Calculated properties

LAK on r2SCAN geometries predicts that a Ga atom (neighbours O at 1.85, 1.88 and 1.91 Å; H at 1.57 Å; nearest metal In at 3.18 Å; 1.56 Å from the defect) at an O vacancy holding one H (charge 0; as H on metal; the missing O was bonded to 1 In and 2 Ga; nearest metals Ga at 1.9 Å, In at 2.1 Å, Ga at 2.1 Å, Ga at 3.1 Å and Ga at 3.6 Å) in amorphous indium-gallium oxide (1:5 In:Ga) (remark: a learned potential made the glass; this form is never the stable one in HSE06) has a site-projected s spin magnetisation (PAW sphere) of 0.013 electrons, a p component of the local spin magnetization in the PAW sphere of 0.021 electrons and a nd↑ − nd↓ in the atom's PAW sphere of 0.002 electrons.
optB88-vdW//r2SCAN+rVV10 gives the reaction Cl* + SiMe3(NMe2) → NMe2* + SiMe3Cl (SiMe3(NMe2) = (dimethylamino)trimethylsilane) on α-cristobalite SiO2(101) surface with 4.9 Cl atoms per nm² (1.63 nm² supercell) (remark: r2SCAN+rVV10 missed its lab check on barriers) an activation barrier from the adsorbed state of 1.64 eV and a TS energy relative to separated reactants of 1.06 eV.